First-principles data

formula & symmetry & case & functional & result \\
\hline
Ge2TeSe & R3m & - & the study of doping limits (r2SCAN+rVV10, against HSE06's band edges) & CBM energy minus n-type Fermi-level pinning energy 0.58 eV; p-type Fermi-level pinning energy above the valence-band maximum -0.48 eV \\
Al2Ag2Te3Se & C2, #5 & - & HSE06 with spin-orbit coupling where it matters, averaged at 300 K, over all directions & avg. mh* at the HSE06 level 0.53 m_e \\
Pt5Ge & C2/m, #12 & - & DFT-LDA & formation energy per atom -0.2 eV/atom \\
WFe2O6 & Pbcn, #60 & (130) surface plane & r2SCAN+U+rVV10 & surface energy σ 1.2 J/m2 \\